Cl substituting for S in a sheet of GeS (1 in 16) was studied in PBEsol (remark: doubtful), where its cell spin magnetic moment equals 0.496 μB and its highest spin magnetic moment among all atomic sites equals 0.054 μB.
Within PBE, a Te(I) center (next to 3 Ni) in a sheet of FeNiI4 (doped with 6.25% tellurium) is found to have a cell spin magnetic moment of 21.04 μB and a highest spin magnetic moment among all atomic sites of 3.166 μB.
A Se(Sb) center (next to 1 Al and 3 Ga) in GaAl2Sb2As (P3m1) (1/8 substitution) was studied in PBE (remark: doubtful), where its cell spin magnetic moment equals 0.205 μB and its highest spin magnetic moment among all atomic sites equals 0.015 μB.
A N(O) center in rutile SnO2 (P42/mnm) (+3% equibiaxial strain parallel to (001), N doping level 25%) was studied in r2SCAN, where its cell spin magnetic moment equals 1 μB and its highest spin magnetic moment among all atomic sites equals 0.620 μB.
An O(F) center in Cs2PtF6 (Fm-3m) (doped with 16.7% oxygen) was studied in MS2, where its cell spin magnetic moment equals 1 μB and its highest spin magnetic moment among all atomic sites equals 0.384 μB.
Within PBEsol, a Cu(Mg) center (next to 1 S and 3 Se) in Mg3SSe2 (Imm2) (1/15 substitution) (remark: doubtful) is found to have a cell spin magnetic moment of 0.999 μB.
A N(O) center in orthorhombic HgO (1/16 substitution) was studied in LDA, where its cell spin magnetic moment equals 1 μB and its highest spin magnetic moment among all atomic sites equals 0.798 μB.
A Pb(Al) center (site 1 of 2) in InGaAlN3 (P3m1) (1/6 substitution) was studied in PBEsol (remark: doubtful: the moment doesn't fit the electron count, so bands are partly filled on this k-mesh), where its cell spin magnetic moment equals 0.875 μB and its highest spin magnetic moment among all atomic sites equals 0.135 μB.
Within LDA, In substituting for Mo in 2H-MoS2 (P63/mmc) (under +1% of biaxial strain in the (0001) plane, 1 in 8) (remark: doubtful) is found to have a cell spin magnetic moment of 0.000 μB and a highest spin magnetic moment among all atomic sites of 0.000 μB.
A P(O) center (next to 1 W) in α-WO3 (P4/nmm) (1/24 substitution) was studied in SCAN (remark: doubtful: the moment doesn't fit the electron count, so bands are partly filled on this k-mesh), where its cell spin magnetic moment equals 1.222 μB and its highest spin magnetic moment among all atomic sites equals 0.469 μB.
Within r2SCAN, an Y(Zr) center (site 2 of 2) in HfZr3O8 (I-42m) (doped with 16.7% yttrium) is found to have a cell spin magnetic moment of 0.999 μB and a highest spin magnetic moment among all atomic sites of 0.118 μB.
Within PBEsol, a V(La)^0 center in hexagonal LaCl3 (periodic cell with 24 atoms) is found to have a cell spin magnetic moment of 3 μB and a highest spin magnetic moment among all atomic sites of 0.298 μB.
Within LDA, H substituting for O (site 3 of 6) in Ta3NbO10 (Amm2) (1 in 20) (remark: doubtful) is found to have a cell spin magnetic moment of 0.001 μB and a highest spin magnetic moment among all atomic sites of 0.001 μB.
Within PBEsol, a neutral As vacancy (site 4 of 4) in Al5PAs4 (Cm) (30-atom cell) (remark: doubtful: the moment doesn't fit the electron count, so bands are partly filled on this k-mesh) is found to have a cell spin magnetic moment of 0.715 μB and a highest spin magnetic moment among all atomic sites of 0.030 μB.
Within PBEsol, a Cu(Ni) center (next to 4 B, 3 Co and 8 Ni) in CoNi3B2 (Fmm2) (doped with 8.33% copper) (remark: doubtful) is found to have a cell spin magnetic moment of 0.921 μB.
Within r2SCAN, a V(Sn)^0 center in SnS2 (Fd-3m) (periodic cell with 48 atoms) is found to have a cell spin magnetic moment of 2 μB and a highest spin magnetic moment among all atomic sites of 0.483 μB.
Within LDA, Si substituting for N in wurtzite InN (P63mc) (under -1.5% of biaxial strain in the (0001) plane, 1 in 18) (remark: doubtful) is found to have a cell spin magnetic moment of 0.000 μB and a highest spin magnetic moment among all atomic sites of 0.000 μB.
An As(Se) center in a sheet of Sb2SeTe2 (biaxial ε_∥ = +1.2%, doping level 1 in 7) was studied in LDA (remark: doubtful), where its cell spin magnetic moment equals 0.003 μB and its highest spin magnetic moment among all atomic sites equals 0.000 μB.
Within LDA, Ga substituting for Si (site 2 of 2) in alpha-Si3N4 (P31c) (1 in 12) (remark: doubtful) is found to have a cell spin magnetic moment of 0.439 μB and a highest spin magnetic moment among all atomic sites of 0.065 μB.
Within PBEsol, a Ba(Y) center in LaYO3 (P-3m1) (doped with 16.7% barium) is found to have a cell spin magnetic moment of 1.001 μB and a highest spin magnetic moment among all atomic sites of 0.106 μB.
Within r2SCAN, Cu substituting for Mg (site 3 of 3) in Mg2ZnO3 (P-3m1) (1 in 16) is found to have a cell spin magnetic moment of 1 μB and a highest spin magnetic moment among all atomic sites of 0.620 μB.
An I(Se) center (2-fold site) in LiPSe2 (Cc) (ε_biaxial = +2.4%, strain plane (100) in the ordered-cell basis, doping level 1/16) was studied in HSE03 (remark: doubtful), where its cell spin magnetic moment equals 0.500 μB and its highest spin magnetic moment among all atomic sites equals 0.084 μB.
A Ba(K) center in KMgP (P4/nmm) (1/8 substitution) was studied in LDA (remark: doubtful), where its cell spin magnetic moment equals 0.004 μB and its highest spin magnetic moment among all atomic sites equals 0.001 μB.
Within LDA, a neutral Li interstitial in ZnCr2O4 (I41/amd) (28-atom cell) (remark: doubtful) is found to have a cell spin magnetic moment of 0.028 μB and a highest spin magnetic moment among all atomic sites of 2.722 μB.
A neutral Ga vacancy (site 2 of 2) in β-Ga2Se3 (Cc) (30-atom cell) was studied in PBEsol, where its cell spin magnetic moment equals 0.972 μB and its highest spin magnetic moment among all atomic sites equals 0.140 μB.
An In(Sn) center in SnSi5Ge6 (P3m1) (1/4 substitution) was studied in LDA (remark: doubtful), where its cell spin magnetic moment equals 0.000 μB and its highest spin magnetic moment among all atomic sites equals 0.000 μB.
Within PBEsol+D3(BJ), a V(Li)^0 center (site 2 of 2) in hexagonal LiO (periodic cell with 32 atoms) is found to have a cell spin magnetic moment of 1 μB and a highest spin magnetic moment among all atomic sites of 0.142 μB.
A Mn(Ru) center in RuCuAl4 (P4/nmm) (1/4 substitution) was studied in AM05 (remark: doubtful), where its cell spin magnetic moment equals 2.724 μB.
An Au(Al) center in delafossite CuAlO2 (R-3m) (1/7 substitution) was studied in r2SCAN, where its cell spin magnetic moment equals 2 μB and its highest spin magnetic moment among all atomic sites equals 0.799 μB.
A V(P)^0 center in B6P (R-3m) (periodic cell with 28 atoms) was studied in WC, where its cell spin magnetic moment equals 0.991 μB and its highest spin magnetic moment among all atomic sites equals 0.507 μB.
Mg substituting for Li (site 2 of 2) in Li4GeSiS6 (Cm) (1 in 12) was studied in LDA+U, where its cell spin magnetic moment equals 0.994 μB and its highest spin magnetic moment among all atomic sites equals 0.203 μB.
Within vdW-DF-C09, Hf5AlN8 (I-4m2) (pair in the far arrangement) (remark: doubtful: the moment doesn't fit the electron count, so bands are partly filled on this k-mesh) is found to have a cell spin magnetic moment of 1.649 μB and a highest spin magnetic moment among all atomic sites of 0.115 μB.